Computed values

Crystal & Space group & Case & Functional & Remark & Result \\
\hline
Mg$_{4}$Ag$_{6}$InHg & P2/m & - & rev-vdW-DF2 & doubtful: it includes the strain energy of another functional's geometry & ΔH$_{f}$ -0.18 eV per atom \\
ordered In$_{0.25}$Ga$_{0.375}$Al$_{0.375}$P & Pm & neutral Ga-on-In antisite (site 1 of 2), supercell size: 32 atoms & M11 & - & theoretical widest gap in the density of states around E$_{F}$ 6.213 eV; theoretical HOMO-LUMO gap 6.213 eV \\
Ir$_{3}$RhAl$_{6}$ & P3m1 & neutral Rh-on-Al antisite (site 5 of 6), supercell size: 30 atoms & LDA & - & mean density of states in a window of roughly ±0.4 eV centred on E$_{F}$ 0.488 states/eV per atom \\
barium aluminum sulfide & - & (100) slab, ca. 8 Å thick, in the ordered crystal's own setting, outermost S sites occupied by Se & HSE06 & - & theoretical band gap 4.22 eV \\
TaAu$_{5}$ & P4/mmm & neutral missing Au atom (site 2 of 3), Au-rich case, periodic cell with 24 atoms & r2SCAN+SOC & doubtful: it includes the strain energy of another functional's geometry & energy of formation 0.71 eV \\
Y$_{3}$PtZn$_{2}$(10-10) surface & P-3m1 & 8.5 Å thick film & PBEsol & - & mean density of states in a window of roughly ±0.2 eV centred on E$_{F}$ 0.783 states/eV per atom \\
beta-bismuth tetratitanate & - & substitutional vanadium impurity at the Ti site (site 2 of 2), 1 out of 8 & r2SCAN & - & net spin magnetic moment per cell 0.999 μB; largest atomic spin magnetic moment 0.896 μB \\
Sc$_{2}$HfB$_{6}$ & P6/mmm & neutral missing Sc atom, supercell size: 27 atoms & r2SCAN & - & average displacement of first-nearest-neighbor atoms away from the defect site 0.029 Å; maximum change in position of a host atom 0.051 Å \\
CaTaPd6 & P4/mmm & neutral Ta vacancy, 32-atom cell, from the pure elements & r2SCAN & doubtful & energy of formation 3.62 eV \\
Ag$_{2}$GaBO$_{4}$(100) surface & I-4 & 7.3 Å thick film & PBEsol & - & CBM depth below vacuum 4.72 eV \\
SrAs(11-20) surface & P-6m2 & 12.0 Å thick film & r2SCAN+SOC & doubtful: the gap is so narrow that the bands may be crossed or inverted & theoretical direct gap E$_{g}$,dir 0.064 eV \\
NaLi$_{2}$AsO$_{4}$(010) surface & Pmn2$_{1}$ & 10.4 Å thick film & HSE06 & - & surface energy γ 0.41 J/m^2 \\